Computed values

r²SCAN predicts that zinc germanate (R-3) (-1% axial strain in the [0001] direction) has an energy relative to the unstrained structure of 0.710 meV/atom and a stress along the uniaxial loading direction (positive for tension) of -1.700 GPa. Stillinger-Weber (force field) predicts that ordered Cd$_{0.5}$Zn$_{0.5}$S (P-4m2) (-1.6% biaxial strain parallel to (110)) has an energy relative to the unstrained structure of 4.113 meV/atom and a mean biaxial stress (tension positive) of -1.954 GPa. rVV10 gives C$_{12}$H$_{8}$O$_{4}$S$_{4}$ (C222$_{1}$) (-1.2% biaxial strain parallel to (001)) an energy relative to the unstrained structure of 0.751 meV/atom and a mean biaxial stress (tension positive) of -0.987 GPa. HISS predicts that Sb$_{2}$InSn (P4/mmm) (-2% biaxial strain parallel to (001)) (remark: doubtful) has an energy relative to the unstrained structure of 12.31 meV/atom. r²SCAN predicts that HgCdSTe (R3m) (+2% biaxial strain in the (0001) plane) has an energy relative to the unstrained structure of 5.213 meV/atom and a mean biaxial stress (tension positive) of 1.429 GPa. PET-OMat-S (machine-learned potential) gives PbW$_{3}$ (Pm-3n) (+0.5% biaxial strain parallel to (111)) an energy relative to the unstrained structure of 0.544 meV/atom and a mean biaxial stress (tension positive) of 1.035 GPa. EAM (force field) gives Fe$_{9}$PdPt$_{2}$ (P4/mmm) (-1% axial strain in the [001] direction) an energy relative to the unstrained structure of 0.006 meV/atom and a stress along the uniaxial loading direction (positive for tension) of 0.017 GPa. rVV10 predicts that C$_{4}$Cl$_{3}$CoO$_{4}$Si (R3) (-0.75% axial strain in the [11-20] direction) has an energy relative to the unstrained structure of 0.018 meV/atom and a stress along the uniaxial loading direction (positive for tension) of -0.040 GPa. rigid-ion Morse (force field) predicts that SnMg$_{6}$O$_{8}$ (Fm-3m) (+1.5% biaxial strain parallel to (001)) has an energy relative to the unstrained structure of 3.137 meV/atom and a mean biaxial stress (tension positive) of 3.041 GPa. MACE-MPA-0 (machine-learned potential) predicts that Al$_{2}$GaIn$_{5}$N$_{2}$P$_{6}$ (Cm) (-1% axial strain in the [001] direction) has an energy relative to the unstrained structure of 0.670 meV/atom and a stress along the uniaxial loading direction (positive for tension) of -0.992 GPa. PBEsol predicts that SnGa$_{2}$MgN$_{4}$ (Pmm2) (-3.6% axial strain in the [010] direction) has an energy relative to the unstrained structure of 11.26 meV/atom and a stress along the uniaxial loading direction (positive for tension) of -8.016 GPa. PBEsol predicts that Al$_{3}$CoMn$_{2}$ (P4/mmm) (-1.5% biaxial strain parallel to (001)) has an energy relative to the unstrained structure of 4.038 meV/atom and a mean biaxial stress (tension positive) of -3.510 GPa. PBEsol predicts that YbAsO4 (I41/amd) (+3% uniaxial strain along [001], other dimensions held) (remark: 4f levels left out) has an energy relative to the unstrained structure of 10.94 meV/atom and a stress along the uniaxial loading direction (positive for tension) of 9.280 GPa. PBEsol gives ordered Cd$_{0.5}$Zn$_{0.5}$Se (P3m1) (-1.2% biaxial strain parallel to (0001)) an energy relative to the unstrained structure of 2.504 meV/atom and a mean biaxial stress (tension positive) of -1.201 GPa. r²SCAN gives VTi$_{2}$Te$_{4}$ (P-1) (+2.4% biaxial strain parallel to (001)) (remark: doubtful) an energy relative to the unstrained structure of 8.029 meV/atom and a mean biaxial stress (tension positive) of 2.097 GPa. PBEsol gives Zr$_{3}$Pb$_{2}$O$_{8}$ (C2/m) (+1.5% biaxial strain parallel to (010)) an energy relative to the unstrained structure of 2.700 meV/atom and a mean biaxial stress (tension positive) of 1.877 GPa.